DFT results

Fe incorporated on the Hf sublattice in monoclinic HfO<sub>2</sub> (charge -1, spin 5/2, about C1 symmetry, nucleus: O with 2 Hf at 2.02 to 2.03 Å and 1 Fe at 2.06 Å, 2.06 Å from the atom with the most spin) was studied in HSE06, where its principal component of A(¹⁷O) with the smallest absolute value equals -6.88 MHz, its intermediate-magnitude principal value of the ¹⁷O hyperfine tensor equals -8.24 MHz, its ¹⁷O A-tensor eigenvalue of largest magnitude equals -18.5 MHz and its core-polarisation term of the isotropic ¹⁷O HFCC equals 3.29 MHz. The O-O pair (O<sub>i</sub>–O<sub>i</sub>) in α-Al<sub>2</sub>O<sub>3</sub> (charge +2, spin 1, about C1 symmetry, nucleus: O with 1 O at 1.31 Å and 1 Al at 1.79 Å, part of the defect, 3.4 Å from the atom with the most spin) was studied in HSE06, where its principal component of A(¹⁷O) with the smallest absolute value equals 24.9 MHz, its intermediate-magnitude principal value of the ¹⁷O hyperfine tensor equals 26.0 MHz, its ¹⁷O A-tensor eigenvalue of largest magnitude equals -118 MHz and its core-polarisation term of the isotropic ¹⁷O HFCC equals 39.7 MHz. Ge on Zr's site in monoclinic ZrO2 in P21/c (charge +1, spin 1/2, about C1 symmetry, nucleus: O with 1 Ge at 1.88 Å and 2 Zr at 2.15 to 2.28 Å, 2.62 Å from the atom with the most spin) was studied in HSE06, where its principal component of A(¹⁷O) with the smallest absolute value equals 3.28 MHz, its intermediate-magnitude principal value of the ¹⁷O hyperfine tensor equals 3.59 MHz, its ¹⁷O A-tensor eigenvalue of largest magnitude equals -16.6 MHz and its core-polarisation term of the isotropic ¹⁷O HFCC equals 5.32 MHz. P incorporated on the O sublattice in α-quartz SiO<sub>2</sub> (charge 0, spin 1/2, about C1 symmetry, nucleus: O with 2 Si at 1.62 Å, 2.99 Å from the atom with the most spin) was studied in HSE06, where its principal component of A(¹⁷O) with the smallest absolute value equals -0.19 MHz, its intermediate-magnitude principal value of the ¹⁷O hyperfine tensor equals -0.40 MHz, its ¹⁷O A-tensor eigenvalue of largest magnitude equals -10.5 MHz and its core-polarisation term of the isotropic ¹⁷O HFCC equals 2.50 MHz. Zn on Ga's site next to interstitial H in InGaZnO4 in P2/m (Ga and Zn ordered in rows, charge +1, spin 1/2, about C1 symmetry, nucleus: O with 1 Zn at 1.97 Å and 3 In at 2.17 to 2.19 Å, 2.88 Å from the atom with the most spin) was studied in HSE06, where its principal component of A(¹⁷O) with the smallest absolute value equals 3.52 MHz, its intermediate-magnitude principal value of the ¹⁷O hyperfine tensor equals 3.64 MHz, its ¹⁷O A-tensor eigenvalue of largest magnitude equals -23.1 MHz and its core-polarisation term of the isotropic ¹⁷O HFCC equals 7.59 MHz. Within HSE06, the O-O pair (O<sub>i</sub>–O<sub>i</sub>) in β-Ga<sub>2</sub>O<sub>3</sub> (charge +1, spin 1/2, about C1 symmetry, nucleus: O with 1 O at 1.31 Å and 1 Ga at 2.02 Å, part of the defect and with the most spin) (remark: this charge is never the stable one) is found to have a principal component of A(¹⁷O) with the smallest absolute value of 45.5 MHz, an intermediate-magnitude principal value of the ¹⁷O hyperfine tensor of 48.9 MHz, a ¹⁷O A-tensor eigenvalue of largest magnitude of -238 MHz and a core-polarisation term of the isotropic ¹⁷O HFCC of 78.7 MHz. Cu incorporated on the Ti sublattice in rutile TiO<sub>2</sub> in P4<sub>2</sub>/mnm, tetragonal (charge -2, spin 1/2, about C2h symmetry, nucleus: O with 2 Ti at 1.85 Å and 1 Cu at 2.09 Å, 2.09 Å from the atom with the most spin, mean of 2 alike) was studied in HSE06, where its principal component of A(¹⁷O) with the smallest absolute value equals -6.36 MHz, its intermediate-magnitude principal value of the ¹⁷O hyperfine tensor equals -6.60 MHz, its ¹⁷O A-tensor eigenvalue of largest magnitude equals -13.3 MHz and its core-polarisation term of the isotropic ¹⁷O HFCC equals 1.21 MHz. Ge incorporated on the Hf sublattice in HfZrO<sub>4</sub> in Pc, monoclinic (polar orthorhombic phase, Hf and Zr in alternate (001) planes, charge -1, spin 1/2, about C1 symmetry, nucleus: O with 1 Hf at 2.09 Å, 2 Zr at 2.10 to 2.22 Å and 1 Ge at 2.39 Å, 2.39 Å from the atom with the most spin) was studied in HSE06 (remark: this charge is never the stable one), where its principal component of A(¹⁷O) with the smallest absolute value equals -19.6 MHz, its intermediate-magnitude principal value of the ¹⁷O hyperfine tensor equals -19.7 MHz, its ¹⁷O A-tensor eigenvalue of largest magnitude equals -38.7 MHz and its core-polarisation term of the isotropic ¹⁷O HFCC equals 4.72 MHz.